1. HfSiO4 [I41/amd], Mo on Hf's site: DD-RSH-CAM distance between Mo and its nearest neighbor O in the -1 charge state 2.09 Å, off-center distance of the Mo dopant, charge state -1 0.33 Å, distance between Mo and its nearest neighbor O in the -4 charge state 2.13 Å, off-center distance of the Mo dopant, charge state -4 0.66 Å
2. tetragonal BaTiO₃, molybdenum interstitial: HSE06 (remark: the perfect host is probably unstable at 0 K) distance between Mo and its nearest neighbor O in the 0 charge state 2.07 Å
3. ferroelectric LiNbO3 [R3c], Mo on Nb's site: DD-RSH-CAM distance between Mo and its nearest neighbor O in the +1 charge state 1.76 Å, off-center distance of the Mo dopant, charge state +1 0.01 Å, distance between Mo and its nearest neighbor O in the 0 charge state 1.75 Å, off-center distance of the Mo dopant, charge state 0 0.06 Å, distance between Mo and its nearest neighbor O in the -1 charge state 1.91 Å, off-center distance of the Mo dopant, charge state -1 0.11 Å
4. α-Ga2O3 [R-3c], interstitial Mo: DD-RSH-CAM (remark: this charge state isn't settled) distance between Mo and its nearest neighbor O in the +2 charge state 2.10 Å
5. tetragonal PbTiO3 [P4mm], interstitial Mo: DD-RSH-CAM (remark: this charge state isn't settled) distance between Mo and its nearest neighbor O in the +6 charge state 1.88 Å, distance between Mo and its nearest neighbor O in the +5 charge state 1.92 Å, distance between Mo and its nearest neighbor O in the +4 charge state 1.96 Å, distance between Mo and its nearest neighbor O in the +2 charge state 2.02 Å
6. rutile GeO₂, molybdenum replacing germanium: DD-RSH-CAM distance between Mo and its nearest neighbor O in the +2 charge state 1.86 Å, off-center distance of the Mo dopant, charge state +2 0.00 Å, distance between Mo and its nearest neighbor O in the +1 charge state 1.92 Å, off-center distance of the Mo dopant, charge state +1 0.00 Å, distance between Mo and its nearest neighbor O in the 0 charge state 1.97 Å, off-center distance of the Mo dopant, charge state 0 0.00 Å
7. wurtzite BeO [P6₃mc], molybdenum replacing beryllium: DD-RSH-CAM distance between Mo and its nearest neighbor O in the -3 charge state 2.09 Å, off-center distance of the Mo dopant, charge state -3 0.41 Å, distance between Mo and its nearest neighbor O in the -4 charge state 2.02 Å, off-center distance of the Mo dopant, charge state -4 0.20 Å
8. cuprite Cu₂O, molybdenum replacing copper: DD-RSH-CAM (remark: this charge state isn't settled) distance between Mo and its nearest neighbor O in the +3 charge state 2.04 Å, off-center distance of the Mo dopant, charge state +3 0.06 Å, distance between Mo and its nearest neighbor O in the 0 charge state 1.81 Å, off-center distance of the Mo dopant, charge state 0 0.26 Å